DFT results

Calculations on Va_Zn–Va_Se in zinc blende ZnSe (in the q = 0 charge state) with DFT-r2SCAN yield a q_Bader(Se) averaged over 3 atoms 2.9 Å from the defect center of -0.74 e, a q_Bader(Zn) averaged over 3 atoms 3.6 Å from the defect center of 0.77 e, a q_Bader(Zn) averaged over 6 atoms 4.1 Å from the defect center of 0.79 e, a q_Bader(Zn) averaged over 3 atoms 4.9 Å from the defect center of 0.79 e and a net Bader charge of one selenium atom located 5.1 Å from the centre of the defect of -0.80 e.